First-principles data

WC run on CoPdSbAs [Pmm2] finished: average DOS within approximately ±0.4 eV of the Fermi level = 0.626 states/eV per atom
GGA-PBE run on hexagonal MnNiGe finished: average DOS within approximately ±0.4 eV of the Fermi level = 0.673 states/eV per atom, spin polarization around the Fermi energy = -16.58 %, max. atomic spin moment m_s = 2.773 μ_B
WC run on Co₂PdPtNi₂ [P3m1, #156], superlattice, 1/1 stacking finished: average DOS within approximately ±0.4 eV of the Fermi level = 1.181 states/eV per atom, spin polarization around the Fermi energy = -63.43 %, max. atomic spin moment m_s = 1.845 μ_B
r²SCAN+D3(BJ) run on SnSTe [P3m1, #156] finished: average DOS within approximately ±0.4 eV of the Fermi level = 0.342 states/eV per atom
r²SCAN+rVV10 run on Ni₆GaGe [P4/mmm, #123], superlattice, 1/1 stacking (remark: doubtful) finished: average DOS within approximately ±0.4 eV of the Fermi level = 0.621 states/eV per atom, spin polarization around the Fermi energy = -43.47 %
rSCAN run on TaNbSi2C4 [P3m1], 2 + 2 superlattice finished: average DOS within approximately ±0.4 eV of the Fermi level = 0.342 states/eV per atom
DFT-LDA run on Li₂AgBi [F4̄3m, #216] finished: average DOS within approximately ±0.4 eV of the Fermi level = 0.096 states/eV per atom
WC run on TaNb₂N₃ [Cm, #8] finished: average DOS within approximately ±0.4 eV of the Fermi level = 0.108 states/eV per atom
GGA-PBEsol run on Th₂Sn₃Bi₃ [R3̄m, #166], superlattice, 1/1 stacking finished: average DOS within approximately ±0.4 eV of the Fermi level = 0.593 states/eV per atom
GGA-PBE run on NbWSeSTe2 [P3m1], 2 + 2 superlattice (remark: doubtful) finished: average DOS within approximately ±0.4 eV of the Fermi level = 0.466 states/eV per atom
r²SCAN run on Y2Fe2CuNi6Pt [P-6m2], 1 + 1 superlattice finished: average DOS within approximately ±0.4 eV of the Fermi level = 0.714 states/eV per atom, spin polarization around the Fermi energy = -48.98 %, max. atomic spin moment m_s = 3.019 μ_B
GGA-PBE run on NiTa₂ [Fm3̄m, #225] finished: average DOS within approximately ±0.4 eV of the Fermi level = 1.227 states/eV per atom
GGA-PBEsol run on Mg₂CdAs₂ [P4̄m2, #115] finished: average DOS within approximately ±0.4 eV of the Fermi level = 0.159 states/eV per atom
LDA (VWN) run on CoPtCu [Imm2, #44] (remark: doubtful: the average over energy may be far from the value at the Fermi level itself, and can even change the other way) finished: average DOS within approximately ±0.4 eV of the Fermi level = 1.034 states/eV per atom
DFT-LDA run on ordered Mo₀.₅W₀.₅SiC₂ [P3m1, #156], superlattice, 1/1 stacking finished: average DOS within approximately ±0.4 eV of the Fermi level = 0.421 states/eV per atom
r²SCAN run on ZrWSn₂Se₄S₄ [C2/m, #12], superlattice, 1/1 stacking finished: average DOS within approximately ±0.4 eV of the Fermi level = 0.393 states/eV per atom
LDA+SOC run on ordered TiTa₀.₅Nb₀.₅Mo₂ [P2₁/m, #11], superlattice, 2/2 stacking finished: average DOS within approximately ±0.4 eV of the Fermi level = 1.038 states/eV per atom
GGA-PBEsol run on WAlN₂ [P3m1, #156] finished: average DOS within approximately ±0.4 eV of the Fermi level = 0.554 states/eV per atom
SCAN run on PbSiGe2 [P3m1] finished: average DOS within approximately ±0.4 eV of the Fermi level = 0.125 states/eV per atom
GGA-PBE run on Mg₂AuAgZnCd [P3m1, #156], superlattice, 2/2 stacking finished: average DOS within approximately ±0.4 eV of the Fermi level = 0.273 states/eV per atom
r²SCAN run on Fe2CoNiB4 [Pm], 1 + 1 superlattice (remark: doubtful) finished: average DOS within approximately ±0.4 eV of the Fermi level = 0.459 states/eV per atom, spin polarization around the Fermi energy = -14.04 %, max. atomic spin moment m_s = 1.795 μ_B
DFT-LDA run on Pd [Fm-3m] (remark: doubtful) finished: average DOS within approximately ±0.4 eV of the Fermi level = 1.603 states/eV per atom
GGA-PBEsol run on ZrTiN [Pmn2₁, #31] finished: average DOS within approximately ±0.4 eV of the Fermi level = 0.546 states/eV per atom
RPBE run on ordered Ta₀.₅Nb₀.₅As₀.₅P₀.₅ [Pmm2, #25], superlattice, 2/2 stacking finished: average DOS within approximately ±0.4 eV of the Fermi level = 0.263 states/eV per atom